Relaxed structures from a DFT study of Ni on Si's site at the Si core of the Frank partial of vacancy type in SiC (P63mc)

They can include metastable forms and reference structures, such as a clean host or a free molecule. Learned potentials proposed many of the starting structures, and made any amorphous part.

The defect in the dipole's cell (C360NiSi359, charge -1, net moment 1 μB), relaxed in r2SCAN:
720
Lattice="15.9459 -19.0004 0.0069 16.0182 19.0004 0.1043 0 0 12.3107" pbc="T T T"
C 15.934 -9.075 0.032
Si 19.472 -8.435 0.048
C 21.251 -8.999 0.051
C 14.196 -6.489 0.05
C 19.48 -6.548 0.07
Si 15.983 -5.93 0.067
Si 21.236 -5.865 0.073
C 16.033 -4.06 0.102
C 21.252 -4.002 0.091
C 10.711 -3.708 0.067
Si 17.798 -3.436 0.106
Si 12.552 -3.337 0.102
C 17.878 -1.563 0.144
Si 21.359 -0.909 0.138
C 8.989 2.862 0.12
C 19.486 3.426 0.144
Si 21.242 4.001 0.132
Si 16.035 4.056 0.149
C 10.688 5.602 0.116
Si 7.116 5.745 0.067
C 16.01 5.93 0.121
C 21.27 5.861 0.1
Si 12.458 6.374 0.118
Si 17.771 6.572 0.113
C 7.125 7.652 0.065
C 12.467 8.252 0.097
C 17.767 8.465 0.091
Si 10.659 8.681 0.087
Si 15.991 9.079 0.091
C 10.662 10.562 0.066
C 12.695 -1.511 0.183
Si 10.984 -0.871 0.234
Si 16.139 -0.934 0.156
C 16.131 0.931 0.188
Si 14.396 1.55 0.205
Si 19.542 1.556 0.202
C 14.295 3.409 0.16
Si 10.735 3.744 0.153
C 11.047 0.917 0.292
C 21.27 0.921 0.268
Si 9.226 1.022 0.398
Si 6.354 0.231 1.224
C 4.492 -0.357 1.347
C 25.253 0.409 1.275
C 8 -3.317 1.407
C 2.627 -2.901 1.447
Si 4.456 -2.306 1.419
Si 0.782 0.322 1.429
C 16.778 -16.754 1.473
C 18.614 -14.202 1.521
C 13.224 -14.044 1.506
Si 15.021 -13.493 1.517
Si 20.402 -13.52 1.548
C 15.037 -11.573 1.544
C 9.726 -11.106 1.521
Si 13.278 -10.83 1.54
C 7.944 -8.387 1.503
Si 11.512 -8.15 1.54
C 6.165 -5.673 1.478
Si 7.97 -5.224 1.463
Si 24.217 -1.08 1.538
C 30.89 -0.307 1.545
Si 27.139 0.534 1.508
C 6.348 2.285 1.48
Si 2.659 2.876 1.471
C 20.399 -11.59 1.574
Si 18.605 -10.998 1.562
C 18.597 -9.098 1.581
C 13.263 -8.934 1.557
C 23.923 -8.75 1.601
Si 16.829 -8.458 1.577
Si 22.117 -8.306 1.595
C 16.845 -6.568 1.603
C 22.117 -6.44 1.609
C 11.52 -6.266 1.557
Si 18.611 -5.936 1.612
Si 13.34 -5.833 1.591
Si 23.864 -5.709 1.601
C 18.649 -4.063 1.639
C 13.4 -3.983 1.636
C 23.841 -3.893 1.598
Si 15.186 -3.418 1.647
Si 20.402 -3.401 1.638
Si 9.819 -3.012 1.609
Si 25.487 -2.967 1.597
C 29.107 -2.933 1.572
C 27.347 2.51 1.578
Si 29.166 3.017 1.587
Si 8.038 3.305 1.632
Si 23.869 3.751 1.606
C 8.028 5.216 1.618
C 23.925 5.63 1.594
Si 25.74 5.985 1.61
Si 9.776 6.095 1.646
Si 20.417 6.509 1.642
C 9.796 7.979 1.629
Si 7.981 8.373 1.606
C 15.122 8.423 1.634
C 20.416 8.393 1.622
Si 23.992 8.719 1.611
Si 13.328 8.942 1.631
Si 18.655 9.078 1.625
C 13.318 10.841 1.609
C 18.641 10.977 1.607
Si 11.509 11.301 1.603
Si 22.202 11.415 1.603
Si 16.857 11.634 1.605
C 11.494 13.214 1.591
C 16.84 13.556 1.585
Si 13.214 14.092 1.584
Si 18.637 14.174 1.578
Si 14.967 16.756 1.559
C 15.281 -1.554 1.693
C 20.497 -1.541 1.676
Si 13.555 -0.916 1.721
Si 18.741 -0.934 1.686
C 18.71 0.931 1.74
Si 16.971 1.562 1.726
C 11.681 3.32 1.704
C 16.898 3.439 1.691
C 22.068 3.382 1.666
Si 13.413 3.989 1.695
Si 18.646 4.056 1.684
C 13.372 5.84 1.662
C 18.641 5.933 1.655
Si 15.126 6.536 1.657
C 9.953 -1.18 1.802
C 13.573 0.926 1.753
Si 11.833 1.505 1.806
Si 22.204 1.545 1.795
C 8.767 -0.069 2.045
C 7.283 -0.559 2.61
Si 7.181 -2.51 2.901
Si 3.562 0.305 2.92
Ni 24.325 1.155 2.858
C 14.036 -16.695 3.012
Si 15.864 -16.101 3.018
C 15.909 -14.175 3.05
Si 12.359 -13.318 3.049
Si 8.846 -7.851 3.042
C 8.833 -5.949 3.02
Si 5.312 -4.947 3.009
C 5.346 -3.002 2.969
C 1.717 -0.325 2.958
C 3.584 2.237 3.001
Si 5.401 2.907 3.027
Si 17.707 -13.558 3.064
C 17.714 -11.638 3.094
C 12.374 -11.395 3.073
Si 15.938 -10.972 3.088
Si 21.263 -10.886 3.122
Si 10.631 -10.576 3.062
C 15.934 -9.075 3.109
C 21.251 -8.998 3.129
C 10.598 -8.68 3.072
Si 14.176 -8.368 3.101
Si 19.473 -8.435 3.126
Si 24.797 -8.04 3.141
C 14.197 -6.489 3.127
C 19.482 -6.547 3.148
C 24.799 -6.171 3.138
Si 15.983 -5.93 3.145
Si 10.662 -5.573 3.095
Si 26.519 -5.262 3.135
C 10.711 -3.708 3.144
Si 22.998 -3.312 3.139
C 26.491 -3.336 3.129
Si 28.155 -2.324 3.107
C 23.164 -1.422 3.12
C 28.061 -0.274 3.056
Si 29.95 0.352 3.081
C 24.639 3.065 3.136
Si 26.481 3.257 3.133
C 5.381 4.87 3.08
C 26.578 5.218 3.143
Si 7.116 5.745 3.144
Si 23.078 6.321 3.142
C 7.125 7.652 3.143
C 23.075 8.203 3.148
C 10.662 10.562 3.144
C 21.303 10.848 3.145
C 15.973 10.982 3.148
Si 14.173 11.554 3.144
Si 19.538 11.587 3.142
C 14.146 13.494 3.126
C 19.528 13.508 3.121
Si 15.927 14.189 3.121
C 15.902 16.117 3.1
Si 17.725 16.751 3.087
Si 21.237 -5.864 3.15
C 16.034 -4.059 3.179
C 21.257 -3.999 3.169
Si 17.799 -3.436 3.183
Si 12.551 -3.337 3.179
C 17.879 -1.563 3.22
Si 16.14 -0.935 3.233
Si 21.38 -0.907 3.214
C 8.989 2.862 3.197
C 14.297 3.409 3.238
C 19.497 3.425 3.227
Si 10.735 3.744 3.231
Si 21.255 3.991 3.218
Si 16.036 4.056 3.227
C 10.688 5.602 3.193
C 16.011 5.93 3.199
C 21.275 5.854 3.184
Si 12.458 6.374 3.196
Si 17.772 6.571 3.191
C 12.467 8.252 3.174
C 17.767 8.464 3.168
Si 10.659 8.681 3.165
Si 21.322 8.955 3.157
Si 15.991 9.079 3.168
C 12.695 -1.511 3.261
Si 10.984 -0.871 3.312
C 16.134 0.93 3.264
C 21.347 0.927 3.337
Si 14.397 1.55 3.281
Si 19.581 1.557 3.277
C 11.046 0.917 3.37
Si 9.226 1.022 3.475
Si 6.353 0.231 4.301
C 4.491 -0.357 4.424
Si 7.97 -5.224 4.541
C 7.999 -3.316 4.484
C 2.627 -2.901 4.524
Si 4.455 -2.305 4.497
Si 0.784 0.323 4.507
C 25.351 0.428 4.51
Si 2.659 2.876 4.549
C 16.78 -16.754 4.55
C 18.615 -14.201 4.599
C 13.229 -14.039 4.582
Si 15.024 -13.49 4.592
Si 20.403 -13.519 4.626
C 15.039 -11.571 4.621
C 9.728 -11.101 4.599
Si 18.605 -10.997 4.64
Si 13.28 -10.828 4.614
C 13.264 -8.933 4.632
C 7.944 -8.386 4.581
Si 11.512 -8.15 4.617
C 11.52 -6.266 4.634
C 6.165 -5.673 4.555
C 29.11 -2.934 4.65
Si 24.263 -1.07 4.618
C 30.894 -0.307 4.622
Si 27.199 0.518 4.592
C 6.348 2.285 4.558
Si 14.969 16.756 4.637
C 20.399 -11.59 4.652
C 18.597 -9.097 4.658
C 23.924 -8.749 4.679
Si 16.829 -8.457 4.654
Si 22.118 -8.306 4.673
C 16.845 -6.568 4.68
C 22.118 -6.438 4.686
Si 18.612 -5.935 4.689
Si 13.34 -5.833 4.668
Si 23.867 -5.709 4.679
C 18.651 -4.062 4.716
C 13.4 -3.983 4.714
C 23.848 -3.892 4.676
Si 15.186 -3.418 4.724
Si 20.404 -3.398 4.714
Si 9.818 -3.012 4.687
Si 25.498 -2.972 4.672
C 20.501 -1.537 4.748
C 27.369 2.513 4.657
Si 29.178 3.023 4.66
Si 8.037 3.306 4.71
Si 23.874 3.794 4.663
C 8.028 5.216 4.696
C 23.925 5.652 4.68
C 13.372 5.84 4.739
C 18.641 5.932 4.733
Si 25.745 5.992 4.682
Si 9.776 6.096 4.724
Si 15.126 6.536 4.734
Si 20.417 6.508 4.72
C 9.796 7.979 4.706
Si 7.981 8.373 4.684
C 15.122 8.423 4.711
C 20.416 8.393 4.7
Si 23.992 8.72 4.689
Si 13.328 8.942 4.709
Si 18.655 9.078 4.703
C 13.318 10.841 4.687
C 18.641 10.977 4.685
Si 11.509 11.301 4.681
Si 22.202 11.415 4.681
Si 16.857 11.634 4.683
C 11.495 13.215 4.668
C 16.84 13.556 4.663
Si 13.215 14.092 4.662
Si 18.637 14.174 4.656
C 15.282 -1.554 4.77
Si 13.555 -0.916 4.798
Si 18.745 -0.935 4.76
C 13.573 0.926 4.829
C 18.723 0.93 4.806
Si 16.978 1.562 4.796
C 11.681 3.32 4.782
C 16.9 3.439 4.768
C 22.086 3.363 4.77
Si 13.413 3.989 4.771
Si 18.647 4.055 4.763
C 9.952 -1.18 4.88
Si 11.833 1.505 4.883
Si 22.226 1.517 4.937
C 8.766 -0.069 5.123
C 7.283 -0.559 5.688
Si 24.522 1.275 5.911
C 5.346 -3.002 6.047
Si 7.181 -2.51 5.978
C 1.718 -0.325 6.036
Si 3.563 0.305 5.997
C 14.041 -16.693 6.09
Si 15.868 -16.099 6.096
C 15.911 -14.173 6.127
Si 17.708 -13.557 6.141
Si 12.378 -13.299 6.125
Si 10.634 -10.572 6.139
C 10.599 -8.677 6.15
Si 8.846 -7.85 6.119
C 8.833 -5.948 6.098
Si 5.312 -4.947 6.087
C 28.091 -0.275 6.145
C 3.584 2.237 6.079
Si 5.401 2.907 6.105
C 17.715 -11.637 6.171
C 12.382 -11.383 6.151
Si 15.939 -10.971 6.165
Si 21.263 -10.886 6.199
C 15.934 -9.074 6.186
C 21.251 -8.998 6.207
Si 14.176 -8.368 6.178
Si 19.473 -8.434 6.203
Si 24.798 -8.04 6.219
C 14.197 -6.489 6.205
C 19.482 -6.546 6.225
C 24.8 -6.17 6.217
Si 15.983 -5.93 6.222
Si 21.238 -5.862 6.227
Si 10.662 -5.572 6.173
Si 26.521 -5.262 6.214
C 21.257 -3.997 6.245
C 10.711 -3.708 6.222
Si 22.998 -3.307 6.212
C 26.496 -3.334 6.209
Si 28.164 -2.326 6.187
C 23.167 -1.417 6.185
Si 29.964 0.352 6.166
C 24.701 3.1 6.189
Si 26.543 3.323 6.196
C 5.381 4.87 6.158
C 26.601 5.25 6.22
Si 7.116 5.745 6.222
Si 23.073 6.331 6.222
C 7.126 7.652 6.22
C 23.074 8.209 6.228
C 17.767 8.465 6.246
Si 10.659 8.681 6.242
Si 21.321 8.957 6.235
Si 15.991 9.079 6.246
C 10.662 10.562 6.222
C 21.303 10.85 6.223
C 15.973 10.982 6.226
Si 14.173 11.554 6.222
Si 19.538 11.588 6.22
C 14.146 13.494 6.204
C 19.528 13.508 6.199
Si 15.927 14.189 6.199
C 15.903 16.117 6.179
Si 17.726 16.751 6.165
C 16.034 -4.059 6.257
Si 17.8 -3.436 6.26
Si 12.551 -3.337 6.257
C 17.88 -1.562 6.295
C 12.695 -1.511 6.338
Si 16.141 -0.935 6.309
Si 21.373 -0.907 6.294
C 16.137 0.931 6.336
C 8.989 2.862 6.275
C 14.296 3.409 6.314
C 19.492 3.423 6.307
Si 10.735 3.744 6.308
Si 21.25 3.989 6.298
Si 16.036 4.056 6.303
C 10.688 5.603 6.271
C 16.01 5.93 6.276
C 21.273 5.854 6.263
Si 12.458 6.374 6.273
Si 17.771 6.571 6.268
C 12.467 8.252 6.252
Si 10.984 -0.871 6.389
C 11.046 0.917 6.447
C 21.294 0.92 6.431
Si 14.399 1.55 6.356
Si 19.559 1.552 6.362
Si 9.226 1.022 6.553
Si 6.354 0.231 7.379
C 4.492 -0.357 7.503
C 25.268 0.467 7.533
C 16.781 -16.753 7.629
C 6.165 -5.672 7.633
Si 7.971 -5.223 7.618
C 8 -3.316 7.562
C 2.627 -2.901 7.603
Si 4.456 -2.305 7.575
Si 0.788 0.323 7.587
C 6.348 2.285 7.635
Si 2.66 2.877 7.627
C 18.615 -14.201 7.677
C 13.232 -14.037 7.66
Si 15.028 -13.489 7.671
Si 20.403 -13.519 7.704
C 15.04 -11.57 7.699
C 20.399 -11.589 7.73
C 9.729 -11.097 7.676
Si 18.605 -10.997 7.717
Si 13.283 -10.823 7.693
C 18.597 -9.097 7.736
C 13.265 -8.93 7.711
Si 16.829 -8.457 7.732
C 7.944 -8.384 7.659
Si 11.512 -8.148 7.695
C 11.52 -6.265 7.712
Si 13.34 -5.833 7.746
Si 25.497 -2.969 7.75
C 29.112 -2.936 7.73
Si 24.233 -1.09 7.698
C 30.901 -0.307 7.705
Si 27.189 0.529 7.651
C 27.367 2.522 7.729
Si 29.184 3.025 7.737
Si 23.88 3.8 7.738
C 11.495 13.215 7.747
C 16.84 13.556 7.741
Si 13.216 14.09 7.741
Si 18.637 14.175 7.734
Si 14.972 16.755 7.717
C 23.924 -8.749 7.756
Si 22.118 -8.305 7.751
C 16.845 -6.568 7.758
C 22.118 -6.438 7.764
Si 18.611 -5.936 7.767
Si 23.866 -5.707 7.756
C 18.649 -4.063 7.793
C 13.4 -3.983 7.791
C 23.845 -3.889 7.753
Si 15.186 -3.418 7.801
Si 20.402 -3.401 7.791
Si 9.819 -3.011 7.764
C 15.282 -1.553 7.846
C 20.496 -1.542 7.827
Si 18.74 -0.935 7.839
Si 8.038 3.306 7.787
C 16.895 3.439 7.846
C 22.092 3.362 7.841
Si 13.412 3.989 7.849
Si 18.642 4.056 7.84
C 8.028 5.216 7.774
C 23.93 5.65 7.751
C 13.371 5.84 7.816
C 18.639 5.933 7.811
Si 25.751 6.002 7.761
Si 9.776 6.096 7.801
Si 15.126 6.536 7.811
Si 20.415 6.51 7.797
C 9.796 7.979 7.784
Si 7.981 8.373 7.761
C 15.122 8.423 7.789
C 20.415 8.394 7.778
Si 23.992 8.724 7.767
Si 13.328 8.942 7.786
Si 18.654 9.078 7.78
C 13.318 10.841 7.765
C 18.64 10.978 7.763
Si 11.509 11.301 7.759
Si 22.202 11.417 7.759
Si 16.857 11.634 7.761
Si 13.555 -0.916 7.874
C 13.574 0.926 7.905
C 18.702 0.929 7.889
Si 16.967 1.562 7.876
C 11.681 3.32 7.859
C 9.953 -1.18 7.957
Si 11.833 1.505 7.96
Si 22.176 1.514 8.019
C 8.767 -0.069 8.2
C 7.283 -0.559 8.765
Si 24.478 1.28 9.004
C 5.346 -3.002 9.124
Si 7.181 -2.509 9.056
C 1.719 -0.325 9.115
Si 3.564 0.305 9.076
C 14.039 -16.692 9.168
Si 15.868 -16.099 9.174
C 15.911 -14.173 9.206
Si 17.709 -13.557 9.219
Si 12.378 -13.299 9.204
C 17.715 -11.638 9.249
C 12.382 -11.383 9.228
Si 15.939 -10.971 9.244
Si 10.634 -10.571 9.219
C 10.599 -8.677 9.228
Si 8.846 -7.849 9.198
C 8.833 -5.948 9.175
Si 5.313 -4.947 9.164
C 28.064 -0.271 9.212
Si 29.958 0.354 9.239
C 3.584 2.237 9.157
Si 5.401 2.907 9.183
C 5.381 4.87 9.236
Si 17.726 16.751 9.244
Si 21.263 -10.886 9.277
C 15.934 -9.074 9.264
C 21.251 -8.998 9.284
Si 14.177 -8.367 9.257
Si 19.472 -8.435 9.281
Si 24.797 -8.04 9.297
C 14.196 -6.488 9.283
C 19.481 -6.547 9.303
C 24.799 -6.17 9.294
Si 15.983 -5.93 9.3
Si 21.236 -5.864 9.306
Si 10.662 -5.572 9.251
Si 26.52 -5.263 9.292
C 16.033 -4.059 9.334
C 21.254 -3.999 9.324
C 10.712 -3.707 9.3
Si 17.798 -3.436 9.338
Si 12.552 -3.337 9.335
Si 22.994 -3.312 9.292
C 26.492 -3.335 9.288
Si 28.158 -2.33 9.263
C 23.156 -1.42 9.267
C 24.696 3.099 9.259
Si 26.54 3.323 9.277
C 26.599 5.249 9.297
C 10.688 5.602 9.349
Si 7.116 5.745 9.3
C 21.273 5.855 9.337
Si 23.074 6.329 9.299
Si 17.77 6.572 9.345
C 7.125 7.652 9.298
C 23.075 8.207 9.304
C 12.467 8.252 9.33
C 17.766 8.465 9.323
Si 10.659 8.681 9.32
Si 21.321 8.958 9.312
Si 15.99 9.079 9.324
C 10.662 10.562 9.3
C 21.303 10.85 9.3
C 15.973 10.982 9.304
Si 14.173 11.554 9.3
Si 19.538 11.588 9.298
C 14.146 13.494 9.282
C 19.528 13.508 9.277
Si 15.927 14.189 9.277
C 15.903 16.117 9.258
C 17.876 -1.564 9.373
C 12.696 -1.511 9.416
Si 16.138 -0.934 9.387
Si 21.362 -0.911 9.374
C 16.129 0.93 9.417
Si 14.394 1.55 9.435
Si 19.541 1.552 9.44
C 8.99 2.862 9.353
C 14.294 3.409 9.392
C 19.49 3.424 9.382
Si 10.735 3.744 9.386
Si 21.25 3.991 9.373
Si 16.032 4.056 9.381
C 16.009 5.93 9.354
Si 12.458 6.374 9.351
Si 10.985 -0.871 9.467
C 11.047 0.917 9.525
C 21.27 0.917 9.512
Si 9.226 1.022 9.63
Si 6.354 0.231 10.457
C 8 -3.316 10.64
C 4.492 -0.357 10.58
C 25.252 0.465 10.58
C 16.778 -16.754 10.707
C 13.229 -14.039 10.738
Si 15.026 -13.49 10.749
C 7.944 -8.386 10.736
C 6.165 -5.673 10.711
Si 7.971 -5.224 10.696
C 2.628 -2.901 10.68
Si 4.456 -2.305 10.653
Si 0.783 0.323 10.664
Si 27.175 0.527 10.727
C 6.348 2.285 10.713
Si 2.659 2.876 10.705
C 18.614 -14.201 10.755
Si 20.403 -13.52 10.782
C 15.039 -11.571 10.777
C 20.399 -11.59 10.807
C 9.729 -11.099 10.754
Si 18.605 -10.998 10.795
Si 13.282 -10.825 10.772
C 18.597 -9.098 10.814
C 13.264 -8.931 10.789
C 23.924 -8.749 10.834
Si 16.828 -8.458 10.81
Si 22.117 -8.306 10.828
Si 11.512 -8.149 10.774
C 16.844 -6.568 10.836
C 22.117 -6.439 10.842
C 11.52 -6.265 10.79
Si 18.61 -5.936 10.845
Si 13.34 -5.833 10.824
Si 23.865 -5.709 10.834
C 23.843 -3.891 10.832
Si 9.819 -3.011 10.842
Si 25.493 -2.969 10.829
C 29.108 -2.933 10.807
Si 24.225 -1.093 10.779
C 30.89 -0.307 10.78
C 27.361 2.519 10.806
Si 29.179 3.022 10.816
Si 23.876 3.797 10.821
C 23.929 5.648 10.827
Si 25.75 5.999 10.841
Si 7.981 8.373 10.839
Si 23.992 8.721 10.845
C 13.317 10.841 10.842
C 18.64 10.978 10.84
Si 11.509 11.301 10.837
Si 22.202 11.416 10.837
Si 16.857 11.634 10.838
C 11.494 13.215 10.825
C 16.841 13.556 10.819
Si 13.214 14.091 10.818
Si 18.638 14.174 10.812
Si 14.968 16.756 10.794
C 18.647 -4.064 10.871
C 13.4 -3.983 10.869
Si 15.186 -3.418 10.879
Si 20.399 -3.403 10.87
C 15.282 -1.553 10.925
C 20.489 -1.543 10.906
Si 18.734 -0.935 10.917
Si 8.038 3.305 10.865
C 11.681 3.32 10.937
C 16.893 3.44 10.922
C 22.088 3.364 10.913
Si 13.412 3.989 10.927
Si 18.64 4.058 10.915
C 8.028 5.216 10.851
C 13.371 5.84 10.895
C 18.638 5.935 10.887
Si 9.776 6.095 10.879
Si 15.126 6.536 10.889
Si 20.414 6.513 10.873
C 9.796 7.979 10.862
C 15.122 8.423 10.867
C 20.415 8.396 10.854
Si 13.328 8.942 10.864
Si 18.654 9.079 10.858
C 9.953 -1.18 11.035
Si 13.555 -0.916 10.953
C 13.573 0.926 10.986
C 18.693 0.929 10.969
Si 11.833 1.505 11.039
Si 16.961 1.563 10.956
Si 22.172 1.514 11.083
C 8.767 -0.069 11.278
C 7.284 -0.559 11.843
Si 7.181 -2.51 12.134
Si 24.486 1.263 12.091
C 14.032 -16.694 12.247
Si 5.313 -4.947 12.242
C 5.346 -3.002 12.202
C 1.717 -0.325 12.191
Si 3.563 0.305 12.153
C 3.584 2.237 12.235
Si 15.863 -16.101 12.253
C 15.908 -14.174 12.284
Si 17.707 -13.558 12.297
Si 12.373 -13.304 12.283
C 17.714 -11.638 12.327
C 12.38 -11.387 12.305
Si 15.938 -10.972 12.322
Si 10.632 -10.575 12.298
C 10.599 -8.679 12.306
Si 14.176 -8.369 12.336
Si 8.846 -7.85 12.276
C 8.833 -5.949 12.253
Si 10.662 -5.572 12.329
Si 28.151 -2.324 12.342
C 23.144 -1.425 12.342
C 28.049 -0.271 12.292
Si 29.947 0.354 12.318
Si 5.401 2.907 12.261
C 24.691 3.088 12.333
C 5.381 4.87 12.313
C 15.902 16.117 12.334
Si 17.725 16.751 12.321
Si 21.262 -10.886 12.355
Si 24.797 -8.04 12.374
C 24.798 -6.171 12.372
Si 26.518 -5.261 12.371
Si 22.99 -3.313 12.37
C 26.488 -3.334 12.367
Si 26.53 3.315 12.358
C 26.596 5.243 12.375
Si 23.075 6.322 12.381
C 23.075 8.203 12.382
Si 21.322 8.955 12.39
C 21.303 10.848 12.378
C 15.973 10.982 12.381
Si 14.173 11.554 12.377
Si 19.538 11.587 12.376
C 14.146 13.494 12.359
C 19.528 13.508 12.355
Si 15.927 14.189 12.354
